HSE06 gives interstitial W in orthorhombic Sb2Se3 (Pnma) a r_min(W–Se), charge state q = +6 of 2.29 Å, a r_min(W–Se), charge state q = +5 of 2.29 Å, a r_min(W–Se), charge state q = +3 of 2.54 Å, a r_min(W–Se), charge state q = -1 of 2.44 Å, a r_min(W–Se), charge state q = -2 of 2.53 Å and a r_min(W–Se), charge state q = -4 of 2.58 Å.

DD-RSH-CAM gives W_i in 2H-MoSe2 (remark: this charge state isn't settled) a r_min(W–Se), charge state q = +3 of 2.56 Å, a r_min(W–Se), charge state q = +2 of 2.57 Å and a r_min(W–Se), charge state q = 0 of 2.30 Å.

r2SCAN+rVV10 predicts that W_i in clausthalite (PbSe) has a r_min(W–Se), charge state q = +4 of 2.45 Å and a r_min(W–Se), charge state q = +3 of 2.44 Å.